According to LAK on r²SCAN geometries, a Zn atom (bonded to 3 O; 3.10 Å from the defect) at interstitial H (charge -1; as a hydroxyl; nearest metals Ga at 2.5 Å, In at 2.8 Å, Zn at 3.1 Å, Ga at 3.2 Å and Zn at 5.4 Å) in low-density non-crystalline InGaZnO4 (mass density 5.24 g/cm³) (remark: such values missed their lab check; a learned potential made the glass; it may ionize in a larger cell; metals trap two of the electrons, and in HSE06 such forms are almost never as stable as charge +1; includes a lasting rearrangement of the glass) has a ⁶⁷Zn C_Q of 58.8 MHz.